Simulation summary

r²SCAN shifted to the HSE06 gap predicts that tetragonal ordered BeTe0.5Se0.5 (space group P-4m2) has a refractive index at 589 nm (across c) of 2.61 and a refractive index at 589 nm (along c) of 2.62.
r²SCAN+U shifted to the HSE06 gap gives V3O7 (space group P21) a refractive index at 589 nm (along b) of 2.69, a refractive index at 589 nm (at 48° from a) of 3.02 and a refractive index at 589 nm (at 19° from c) of 3.32.